DFT results

compound  symmetry  system  functional  remark  result  measured
Ir19Al18Si24  I4/mmm  neutral Ir vacancy defect  r²SCAN  -  M_tot(with vacancy) − M_tot(pristine) 0.00 μ_B  -
Ni3Ga3Bi  P-3m1  -  r²SCAN  -  theoretical E_g 0.00 eV  -
Na2O  Fm-3m  -  r²SCAN  -  ρ_calc 2.50 g/cc; energy relative to competing phases -391 meV atom⁻¹; cohesive energy per atom 3.03 eV/atom  density 2.36 g/cm³, cohesive energy 3.03 eV per atom (heats of formation)
KBa6CaBi3Te3  R3  -  HSE06  -  theoretical direct band gap 1.70 eV; theoretical electronic band gap E_g with SOC included 1.22 eV  -
Ir3Te8  R-3  (10-11) surface  r²SCAN  -  r2SCAN E_ads(CH4, molecular) -0.07 eV  -
Cs5LiY6Se12  P321  -  r2SCAN+rVV10  -  average volume per atom 31.6 Å3/atom  -
Hf2TiC2 (0 1 0) surface  C2/m  -  r²SCAN  on (010), with the saddle 0.72 eV below the gas  dissociative adsorption barrier of gas-phase H2O (r2SCAN) 0.00 eV  -
BaNd2Ir2H12Te  C2/m  -  r²SCAN  -  ρ_calc 6.93 g/cc; energy relative to competing phases 8 meV atom⁻¹  -
Sm5Pt2Pb  I4/mcm  -  r²SCAN  -  ρ_calc 10.19 g/cc; energy relative to competing phases 8 meV atom⁻¹; density of states at the Fermi energy 0.83 per eV per atom  -
NaLa5S8  I-4  -  HSE06  -  theoretical E_g 2.82 eV  -
Ge  C2/m  -  r2SCAN+rVV10  -  theoretical E_g 0.00 eV  -
CsZr3InBi4  P6/mmm  -  r2SCAN+rVV10  -  modulus of rigidity 12 GPa; Young's modulus of elasticity 32 GPa  -
Hg3SeS2 (3 3 -1) surface  Cc  -  r2SCAN+rVV10  -  γ_surf 0.35 J m-2  -
ordered Mg0.5Zn0.5S  I-42d  -  r2SCAN+rVV10  -  bulk elastic modulus 70 GPa  -
K5As4  P-1  -  r2SCAN+rVV10  -  ρ_calc 2.66 g/cc; energy relative to competing phases 92 meV atom⁻¹; cohesive energy per atom 2.37 eV/atom; density of states at the Fermi energy 0.12 per eV per atom  -
YPdSb  Pnma  (210) surface  r2SCAN+rVV10  -  γ_surf 1.08 J m-2  -